Simulation summary

In-Ga-O in the amorphous phase (In:Ga at. ratio 1:5), O atom (neighbours Ga at 1.89 Å (which has 4 O), Ga at 1.92 Å (4 O), Ga at 1.94 Å (4 O)), defect-free, melt-quenched sample 4 by r2SCAN ΔSCF (remark: not checked against measurements; a learned potential made the glass) → O 1s core-level binding energy shift relative to the O average in the defect-free film 0.95 eV
amorphous 1:4:1 indium-gallium-zinc oxide, O atom (bonded to 3 Ga; 3.44 Å from the defect) at an O vacancy (charge 0; the missing O was bonded to 2 Ga; nearest metals Ga at 1.7 Å, Ga at 1.7 Å, Zn at 2.7 Å, Ga at 2.9 Å and Zn at 3.1 Å) by r²SCAN (remark: not checked against measurements; a learned potential made the glass; with the core hole its sign may differ) → initial-state contribution to the O 1s binding energy shift from the average over O atoms in the defect-free film 0.06 eV, O 1s binding energy shift in the initial-state approximation, relative to the same atom without the defect 0.05 eV